{"compound": "BiAs", "space_group": "R3m", "system": "neutral B interstitial, 32-atom cell", "method": "r2SCAN meta-GGA", "theoretical E_LUMO − E_HOMO [eV]": 0.000}
{"compound": "Ti₄Al₂CN", "space_group": "P-3m1, No. 164", "system": "(10-10) facet, 13.1 Å film", "method": "DFT (PBE)", "density of electronic states g(E) within roughly 0.2 eV on either side of the Fermi level [states/eV per atom]": 0.663}